Simulation summary

- Li14 N6 O3 P2 (space group P3̄, trigonal): DFT (r2SCAN) N c-axis RMS displacement at 298 K 0.075 Å, rms vibrational amplitude of nitrogen in a direction perpendicular to c at 298 K 0.069 Å
- Ba4SrS5 (space group Immm): r2SCAN+rVV10 r.m.s. amplitude of vibration of sulfur parallel to the a axis at 298 K 0.101 Å, rms displacement of S along the b axis at 298 K 0.104 Å, S c-axis RMS displacement at 298 K 0.102 Å
- KBi2CuS4 (space group Cmc21): DFT (r2SCAN) r.m.s. amplitude of vibration of copper parallel to the a axis at 298 K 0.130 Å, rms displacement of Cu along the b axis at 298 K 0.161 Å, Cu c-axis RMS displacement at 298 K 0.166 Å, r.m.s. amplitude of vibration of sulfur parallel to the a axis at 298 K 0.105 Å, rms displacement of S along the b axis at 298 K 0.118 Å, S c-axis RMS displacement at 298 K 0.138 Å
- Ba1 Li2 Se4 Si1 (space group I4̄2m, tetragonal): r2SCAN+rVV10 Li c-axis RMS displacement at 298 K 0.187 Å, rms vibrational amplitude of lithium in a direction perpendicular to c at 298 K 0.142 Å, Ba c-axis RMS displacement at 298 K 0.101 Å, rms vibrational amplitude of barium in a direction perpendicular to c at 298 K 0.107 Å, Si c-axis RMS displacement at 298 K 0.100 Å, rms vibrational amplitude of silicon in a direction perpendicular to c at 298 K 0.093 Å
- Fe2 Mg1 O6 Sn1 (space group R3, rhombohedral): r2SCAN+U O c-axis RMS displacement at 298 K 0.074 Å, rms vibrational amplitude of oxygen in a direction perpendicular to c at 298 K 0.068 Å
- Cu3 In1 O6 (space group Cmmm, orthorhombic): DFT (r2SCAN) r.m.s. amplitude of vibration of copper parallel to the a axis at 298 K 0.057 Å, rms displacement of Cu along the b axis at 298 K 0.058 Å, Cu c-axis RMS displacement at 298 K 0.067 Å, r.m.s. amplitude of vibration of indium parallel to the a axis at 298 K 0.103 Å, rms displacement of In along the b axis at 298 K 0.066 Å, In c-axis RMS displacement at 298 K 0.057 Å
- Ge1 O8 Y4 (space group Pnma, orthorhombic): DFT (r2SCAN) r.m.s. amplitude of vibration of oxygen parallel to the a axis at 298 K 0.094 Å, rms displacement of O along the b axis at 298 K 0.082 Å, O c-axis RMS displacement at 298 K 0.082 Å
- Al1 O3 Sm1 (space group Pnma, orthorhombic): DFT (r2SCAN) r.m.s. amplitude of vibration of oxygen parallel to the a axis at 298 K 0.071 Å, rms displacement of O along the b axis at 298 K 0.068 Å, O c-axis RMS displacement at 298 K 0.068 Å
- Rb2GeSi3O9 (space group P63/m): DFT (r2SCAN) O c-axis RMS displacement at 298 K 0.094 Å, rms vibrational amplitude of oxygen in a direction perpendicular to c at 298 K 0.087 Å
- Bi1 Ge1 Te3 (space group C2/m, monoclinic): r2SCAN+rVV10 r.m.s. amplitude of vibration of bismuth parallel to the a axis at 298 K 0.142 Å, rms displacement of Bi along the b axis at 298 K 0.122 Å, Bi c-axis RMS displacement at 298 K 0.112 Å, r.m.s. amplitude of vibration of germanium parallel to the a axis at 298 K 0.150 Å, rms displacement of Ge along the b axis at 298 K 0.147 Å, Ge c-axis RMS displacement at 298 K 0.131 Å
- Cs2KCoF6 (space group Immm): r2SCAN+U r.m.s. amplitude of vibration of cobalt parallel to the a axis at 298 K 0.099 Å, rms displacement of Co along the b axis at 298 K 0.096 Å, Co c-axis RMS displacement at 298 K 0.094 Å, r.m.s. amplitude of vibration of fluorine parallel to the a axis at 298 K 0.152 Å, rms displacement of F along the b axis at 298 K 0.152 Å, F c-axis RMS displacement at 298 K 0.144 Å
- Bi1 I1 O2 Sr1 (space group Cmcm, orthorhombic): DFT (r2SCAN) r.m.s. amplitude of vibration of strontium parallel to the a axis at 298 K 0.096 Å, rms displacement of Sr along the b axis at 298 K 0.109 Å, Sr c-axis RMS displacement at 298 K 0.095 Å, r.m.s. amplitude of vibration of bismuth parallel to the a axis at 298 K 0.093 Å, rms displacement of Bi along the b axis at 298 K 0.098 Å, Bi c-axis RMS displacement at 298 K 0.080 Å
- SrTeO4 (space group Pbcn): DFT (r2SCAN) r.m.s. amplitude of vibration of oxygen parallel to the a axis at 298 K 0.104 Å, rms displacement of O along the b axis at 298 K 0.099 Å, O c-axis RMS displacement at 298 K 0.103 Å
- Ba3SrTe4 (space group Cmmm): r2SCAN+rVV10 r.m.s. amplitude of vibration of tellurium parallel to the a axis at 298 K 0.111 Å, rms displacement of Te along the b axis at 298 K 0.114 Å, Te c-axis RMS displacement at 298 K 0.111 Å
- Cr1 O6 Os1 Sr2 (space group R3̄, rhombohedral): r2SCAN+U Sr c-axis RMS displacement at 298 K 0.080 Å, rms vibrational amplitude of strontium in a direction perpendicular to c at 298 K 0.079 Å, Cr c-axis RMS displacement at 298 K 0.053 Å, rms vibrational amplitude of chromium in a direction perpendicular to c at 298 K 0.054 Å, Os c-axis RMS displacement at 298 K 0.047 Å, rms vibrational amplitude of osmium in a direction perpendicular to c at 298 K 0.047 Å
- Cu3VTe2S2 (space group Cmm2): DFT (r2SCAN) r.m.s. amplitude of vibration of tellurium parallel to the a axis at 298 K 0.089 Å, rms displacement of Te along the b axis at 298 K 0.106 Å, Te c-axis RMS displacement at 298 K 0.102 Å, r.m.s. amplitude of vibration of sulfur parallel to the a axis at 298 K 0.100 Å, rms displacement of S along the b axis at 298 K 0.095 Å, S c-axis RMS displacement at 298 K 0.101 Å